Calculated properties

Compound & Case & Functional & Remark & Result \\
\hline
amorphous Al2O3 film on amorphous SiO2 & O atom (bonded to 2 Si at 1.61 to 1.62 Å with an angle of 150°; 2.3 Å from the defect's centre; 6.5 Å into the amorphous SiO2 from the other interface) at an O vacancy (charge +1; spin moment 1 μB; 5.9 Å into the amorphous SiO2 from the interface) in a stack & PBEsol ΔSCF on HSE06 geometries & atoms' shifts narrowly missed their lab check; one small model of the interface; the mean of any spin-split line & core-level O 1s binding-energy shift (relative to the same atom without the defect) 0.70 eV \\
ruthenium(0001) carrying a quarter monolayer of oxygen in hcp hollows, (2×2) & band of the C-H stretch of CH3 bonded to N (the higher in wavenumber of 2 such; one mode per cell) at the reacting site after the step SiMe3(NMe2) → SiMe3* + NMe2*, A_cell = 1.0 nm² & r2SCAN+rVV10 & the product may have lower forms & mean length of the stretching bonds 1.099 Å; Cartesian force constant between the bond's two atoms (along the bond) 28.4 eV/Å² \\
N vacancy near the interface of SiO2 on the polar faces of Al0.25Ga0.75N & 5.9 Å into the Al0.25Ga0.75N from interface 2, the N face, (000-1), of Al0.25Ga0.75N against SiO2, total charge +2, reaction: H in the N vacancy → the vacancy + H on a nearby anion & r2SCAN + transition-state theory with a kT/h prefactor & one path at one site in one model; not checked against measurements & log10 of the zero-point-corrected forward rate per second (at 125 °C) -16.9; log10 of the zero-point-corrected forward rate per second (at 400 °C) -4.5 \\
bare (001) surface of C54-TiSi2 & O atom (in CH3O; bonded to C, and to Ti of the surface) of reacted SiMe3(OMe) (split into C3H9Si (on Si and Ti) and CH3O (on Ti)), adsorption density 0.64 nm⁻² & r2SCAN ΔSCF on r2SCAN+rVV10 geometries & not checked against measurements; the thin slab distorts; the surface is metastable, as it has a lower form; other products may be lower & core-level O 1s binding-energy shift (relative to O bonded to C and Si in gaseous SiMe3(OMe), after adding the adsorbate-free surface's work function) -2.75 eV; initial-state part of the O 1s shift (relative to O bonded to C and Si in gaseous SiMe3(OMe), after adding the adsorbate-free surface's work function) 0.54 eV; final-state (screening) part of the O 1s shift (relative to O bonded to C and Si in gaseous SiMe3(OMe), after adding the adsorbate-free surface's work function) -3.29 eV \\